Task: estimate the r²SCAN result for YAg2Sb2 [Cmcm].
Answer: computed band gap 0.00 eV

Q: What does r2SCAN+rVV10 give for CrGeOS [R3m]?
A: The formation energy is -0.91 eV per atom.